Computed values

Compound  Space group  System  Functional  Volume [Å3/atom]
trigonal Al3BN3P  P3m1  -  HSE  10.9
rhombohedral ZnLuPO  R-3m  -  r2SCAN+D3(BJ)  15.5
rhombohedral AlGa5InSb7  R3m  -  r²SCAN  29.8
tetragonal Al4Ir5Hf  P4/mmm  -  r2SCAN+SOC  14.1
trigonal NbTa5CN2  P3m1  -  r²SCAN  13.6
monoclinic GaInB2P3Sb  Cm  -  GGA-PBEsol  17.9
triclinic ordered KSnSe2.5S0.5  P1  -  MACE-MPA-0 (machine-learned potential)  32.9
rhombohedral MgMnC2O6  R-3  -  GGA-PBEsol  9.7
tetragonal Cr2LaGe2C  P4/mmm  -  r²SCAN  15.8
orthorhombic ZnCaLi2Rb2Se4  C222  -  SCAN+rVV10  27.0
Ag2SiS3  Cc  -2% uniaxial strain along [010]  HSE  21.4
monoclinic SeS2  C2  -  HSE06+D3(BJ)  24.5